Calculations on ordered GeS0.25Se0.5Te0.25 (space group C2/m, #12) with PET-OMAD-S (machine-learned potential) yield a polycrystalline shear modulus in the Voigt-Reuss-Hill approximation of 33.12 GPa, a polycrystalline Young's modulus (Hill) of 84.35 GPa, a Poisson's ratio (Hill) of 0.274, a polycrystalline longitudinal elastic wave velocity v_l of 4.294 km s⁻¹, a shear sound speed (polycrystalline) of 2.397 km s⁻¹ and an elastic-constant Debye temperature T_D of 284.0 K.
Calculations on Co3Fe2Pt3 (space group P-4m2, #115) with EAM (force field) yield a polycrystalline shear modulus in the Voigt-Reuss-Hill approximation of 54.32 GPa, a polycrystalline Young's modulus (Hill) of 149.6 GPa, an elastic constant C11 of 242.4 GPa, an elastic constant C12 of 185.0 GPa, an elastic constant C13 of 184.9 GPa and an elastic constant C33 of 229.5 GPa.
With SevenNet-0 (machine-learned potential), we obtain for Si6VW2 (space group Fmmm, #69) a polycrystalline shear modulus in the Voigt-Reuss-Hill approximation of 72.48 GPa and a polycrystalline Young's modulus (Hill) of 195.8 GPa.
Calculations on delafossite AgO2Sc (space group R-3m, #166) with GGA-PBEsol yield a polycrystalline shear modulus in the Voigt-Reuss-Hill approximation of 39.51 GPa, a polycrystalline Young's modulus (Hill) of 108.1 GPa, an elastic constant C11 of 210.4 GPa, an elastic constant C12 of 69.06 GPa and an elastic constant C13 of 90.85 GPa.
Calculations on tin monoxide (SnO) (space group Fm-3m, #225) with GGA-PBE yield a polycrystalline shear modulus in the Voigt-Reuss-Hill approximation of 23.96 GPa, a polycrystalline Young's modulus (Hill) of 66.19 GPa, an elastic constant C11 of 141.2 GPa, an elastic constant C12 of 68.38 GPa, an elastic constant C44 of 17.99 GPa and a Poisson's ratio (Hill) of 0.381.
Calculations on BeZn3Hg3S7 (space group R3m) with PET-OMat-S (machine-learned potential) yield a polycrystalline shear modulus in the Voigt-Reuss-Hill approximation of 23.36 GPa, a polycrystalline Young's modulus (Hill) of 61.97 GPa, an elastic constant C11 of 85.46 GPa, an elastic constant C12 of 40.61 GPa, an elastic constant C13 of 41.50 GPa and an elastic constant C33 of 125.2 GPa.
Calculations on HfSe2 (space group I-42d) with PET-OMat-S (machine-learned potential) yield a polycrystalline shear modulus in the Voigt-Reuss-Hill approximation of 5.26 GPa, a polycrystalline Young's modulus (Hill) of 12.72 GPa, an elastic constant C11 of 13.62 GPa, an elastic constant C12 of -0.08 GPa, an elastic constant C13 of 6.61 GPa and an elastic constant C33 of 16.88 GPa.
Calculations on ZrGeSi2O8 (space group C2/m) with rigid-ion Morse (force field) yield a polycrystalline shear modulus in the Voigt-Reuss-Hill approximation of 134.1 GPa, a polycrystalline Young's modulus (Hill) of 349.0 GPa, a Poisson's ratio (Hill) of 0.301, a polycrystalline longitudinal elastic wave velocity v_l of 9.709 km s⁻¹, a shear sound speed (polycrystalline) of 5.182 km s⁻¹ and an elastic-constant Debye temperature T_D of 809.8 K.
With PET-OMat-S (machine-learned potential), we obtain for InPt (space group Pm-3m) (on the lattice of InRh) a polycrystalline shear modulus in the Voigt-Reuss-Hill approximation of 37.56 GPa, a polycrystalline Young's modulus (Hill) of 105.8 GPa, an elastic constant C11 of 214.8 GPa, an elastic constant C12 of 183.5 GPa, an elastic constant C44 of 66.57 GPa and a Poisson's ratio (Hill) of 0.409.
Calculations on ordered Zr0.5Hf0.5N (space group P4/mmm, #123) with PET-OMat-S (machine-learned potential) yield a polycrystalline shear modulus in the Voigt-Reuss-Hill approximation of 131.7 GPa, a polycrystalline Young's modulus (Hill) of 335.4 GPa, an elastic constant C11 of 413.2 GPa, an elastic constant C12 of 208.7 GPa, an elastic constant C13 of 118.7 GPa and an elastic constant C33 of 503.5 GPa.
Calculations on ordered Sn0.125Si0.875 (space group P-43m, #215) with GGA-PBEsol yield a polycrystalline shear modulus in the Voigt-Reuss-Hill approximation of 52.25 GPa, a polycrystalline Young's modulus (Hill) of 129.8 GPa, an elastic constant C11 of 136.7 GPa, an elastic constant C12 of 57.41 GPa, an elastic constant C44 of 62.86 GPa and a Poisson's ratio (Hill) of 0.242.
Calculations on Ta2RuFe (space group P4/mmm) with MACE-MPA-0 (machine-learned potential) yield a polycrystalline shear modulus in the Voigt-Reuss-Hill approximation of 65.42 GPa, a polycrystalline Young's modulus (Hill) of 179.2 GPa, an elastic constant C11 of 306.5 GPa, an elastic constant C12 of 182.8 GPa, an elastic constant C13 of 200.1 GPa and an elastic constant C33 of 279.2 GPa.